First-principles data

With PBE, we obtain for hexagonal Sc2Pd (P-62m) a ρ of 5.19 g/cm^3, a decomposition energy ΔEd (compound minus competing phases) of 67 meV atom⁻¹, a cohesive energy (E_coh) of 4.57 eV per atom and a density of states at the Fermi level of 1.32 per eV per atom. With r²SCAN+rVV10, we obtain for trigonal CsPb2F5 (P-3m1) a ρ of 6.65 g/cm^3, a decomposition energy ΔEd (compound minus competing phases) of 69 meV atom⁻¹ and a cohesive energy (E_coh) of 4.05 eV per atom. Calculations on TaBO4 (P4/nbm) with r²SCAN yield a ρ of 8.83 g/cm^3, a decomposition energy ΔEd (compound minus competing phases) of 299 meV atom⁻¹ and a cohesive energy (E_coh) of 6.88 eV per atom. Experimentally, TaBO4 (behierite, I41/amd) has a density of 7.86 g/cm³. With r²SCAN+U, we obtain for orthorhombic NaCrSiO4 (Imma) a ρ of 4.09 g/cm^3 and a decomposition energy ΔEd (compound minus competing phases) of 167 meV atom⁻¹. Calculations on monoclinic MnTiI4 (C2/m) with r²SCAN+U+rVV10 yield a ρ of 4.94 g/cm^3 and a decomposition energy ΔEd (compound minus competing phases) of 0 meV atom⁻¹. Calculations on tetragonal SrRhSi3 (I4mm) with r²SCAN yield a ρ of 5.04 g/cm^3, a decomposition energy ΔEd (compound minus competing phases) of -1 meV atom⁻¹, a cohesive energy (E_coh) of 4.87 eV per atom and a density of states at the Fermi level of 0.34 per eV per atom. Calculations on trigonal CsCr(SeO4)2 (P-3) with r²SCAN yield a ρ of 3.99 g/cm^3, a decomposition energy ΔEd (compound minus competing phases) of -23 meV atom⁻¹ and a cohesive energy (E_coh) of 3.98 eV per atom. Calculations on trigonal neodymium oxysulfide (P-3m1) with PBE yield a ρ of 6.21 g/cm^3 and a decomposition energy ΔEd (compound minus competing phases) of -112 meV atom⁻¹. In experiments on it, the density is 6.47 g/cm³ (X-ray). Calculations on cubic Li2AgAs (F-43m) with PBE yield a ρ of 5.14 g/cm^3, a decomposition energy ΔEd (compound minus competing phases) of 21 meV atom⁻¹, a cohesive energy (E_coh) of 2.65 eV per atom and a density of states at the Fermi level of 0.004 per eV per atom. Calculations on monoclinic Pr4Cu2O7 (C2/m) with r²SCAN yield a ρ of 6.76 g/cm^3 and a decomposition energy ΔEd (compound minus competing phases) of 31 meV atom⁻¹. With r²SCAN+rVV10, we obtain for orthorhombic TaMoTe4 (Pmma) a ρ of 8.30 g/cm^3, a decomposition energy ΔEd (compound minus competing phases) of 21 meV atom⁻¹, a cohesive energy (E_coh) of 4.41 eV per atom and a density of states at the Fermi level of 0.50 per eV per atom. Calculations on Au3Ti4N3 (R-3m) with r²SCAN yield a ρ of 10.81 g/cm^3, a decomposition energy ΔEd (compound minus competing phases) of 22 meV atom⁻¹, a cohesive energy (E_coh) of 5.63 eV per atom and a density of states at the Fermi level of 0.42 per eV per atom. Calculations on monoclinic SrHf2O4F2 (C2/c) with r²SCAN yield a ρ of 7.95 g/cm^3, a decomposition energy ΔEd (compound minus competing phases) of 84 meV atom⁻¹ and a cohesive energy (E_coh) of 6.93 eV per atom. With r²SCAN, we obtain for tetragonal Ba4SnTeS4 (I4/mmm) a ρ of 4.60 g/cm^3, a decomposition energy ΔEd (compound minus competing phases) of 49 meV atom⁻¹ and a cohesive energy (E_coh) of 4.50 eV per atom. With r²SCAN, we obtain for monoclinic Rb2K2Lu4Nb2O13 (C2/c) a ρ of 6.41 g/cm^3 and a cohesive energy (E_coh) of 6.10 eV per atom. With PBE, we obtain for LaRu (Pm-3m) a ρ of 8.82 g/cm^3, a cohesive energy (E_coh) of 5.51 eV per atom and a density of states at the Fermi level of 0.75 per eV per atom. With r²SCAN+rVV10, we obtain for PdGeS (Cc) a ρ of 6.43 g/cm^3, a decomposition energy ΔEd (compound minus competing phases) of 57 meV atom⁻¹ and a cohesive energy (E_coh) of 4.32 eV per atom. Calculations on B20 AuBe with PBE yield a ρ of 13.07 g/cm^3, a decomposition energy ΔEd (compound minus competing phases) of -10 meV atom⁻¹, a cohesive energy (E_coh) of 3.53 eV per atom and a density of states at the Fermi level of 0.29 per eV per atom. With r²SCAN+rVV10, we obtain for orthorhombic CsBaSb (Pnma) a ρ of 4.59 g/cm^3, a decomposition energy ΔEd (compound minus competing phases) of -44 meV atom⁻¹ and a cohesive energy (E_coh) of 2.95 eV per atom. Calculations on monoclinic IrSn (C2/m) with PBE yield a ρ of 13.28 g/cm^3, a decomposition energy ΔEd (compound minus competing phases) of 44 meV atom⁻¹, a cohesive energy (E_coh) of 5.41 eV per atom and a density of states at the Fermi level of 0.41 per eV per atom. Calculations on Li2MnN2 (Ibam) with r²SCAN+rVV10 yield a ρ of 3.24 g/cm^3 and a cohesive energy (E_coh) of 3.93 eV per atom. With r²SCAN, we obtain for trigonal MnPb4 (P-3m1) a ρ of 10.41 g/cm^3, a cohesive energy (E_coh) of 2.78 eV per atom and a density of states at the Fermi level of 0.494 per eV per atom. With PBE, we obtain for orthorhombic HoAl (Pbcm) a ρ of 6.88 g/cm^3, a decomposition energy ΔEd (compound minus competing phases) of -10 meV atom⁻¹ and a density of states at the Fermi level of 0.75 per eV per atom. In the lab, HoAl (Pbcm) shows a density of 6.892 g/cm³ (X-ray density). Calculations on monoclinic bismuth dioxide (C2/c) with PBE yield a ρ of 8.47 g/cm^3, a decomposition energy ΔEd (compound minus competing phases) of 28 meV atom⁻¹ and a cohesive energy (E_coh) of 3.90 eV per atom. With r²SCAN, we obtain for rhombohedral ScAlCO (R-3m) a ρ of 3.58 g/cm^3, a decomposition energy ΔEd (compound minus competing phases) of 15 meV atom⁻¹ and a cohesive energy (E_coh) of 6.43 eV per atom. Calculations on cubic Hg2ThOF6 (Fd-3m) with r²SCAN yield a ρ of 8.53 g/cm^3, a decomposition energy ΔEd (compound minus competing phases) of 105 meV atom⁻¹ and a cohesive energy (E_coh) of 4.19 eV per atom. Calculations on rhombohedral CsCrWN4 (R-3m) with r²SCAN yield a ρ of 4.87 g/cm^3, a decomposition energy ΔEd (compound minus competing phases) of 152 meV atom⁻¹, a cohesive energy (E_coh) of 4.95 eV per atom and a density of states at the Fermi level of 0.20 per eV per atom. With r²SCAN+rVV10, we obtain for Ni2BeBi (P4/nmm) a ρ of 9.33 g/cm^3, a decomposition energy ΔEd (compound minus competing phases) of 66 meV atom⁻¹, a cohesive energy (E_coh) of 4.23 eV per atom and a density of states at the Fermi level of 0.41 per eV per atom. Calculations on monoclinic CuAu7 (C2/m) with r²SCAN yield a ρ of 17.55 g/cm^3, a decomposition energy ΔEd (compound minus competing phases) of 33 meV atom⁻¹ and a density of states at the Fermi level of 0.28 per eV per atom. Calculations on hexagonal tantalum nitride (P6/mmm) with r²SCAN yield a ρ of 14.07 g/cm^3, a decomposition energy ΔEd (compound minus competing phases) of 478 meV atom⁻¹, a cohesive energy (E_coh) of 7.25 eV per atom and a density of states at the Fermi level of 0.10 per eV per atom. When it is measured, the density is 14.34 g/cm³ (B35 type). When TaN (hexagonal, P-62m) is measured, the cohesive energy is 7.8 eV per atom (atomization enthalpy at 298 K, thermochemical cycle). Calculations on monoclinic iron(II) oxide (C2/c) with r²SCAN+U yield a ρ of 5.79 g/cm^3 and a decomposition energy ΔEd (compound minus competing phases) of 10 meV atom⁻¹. When FeO (cubic, Fm-3m) is measured, the density is 6 g/cm³ (298 K). Calculations on monoclinic GaAl(PO4)2 (C2) with r²SCAN yield a ρ of 2.78 g/cm^3, a decomposition energy ΔEd (compound minus competing phases) of 8 meV atom⁻¹ and a cohesive energy (E_coh) of 5.57 eV per atom.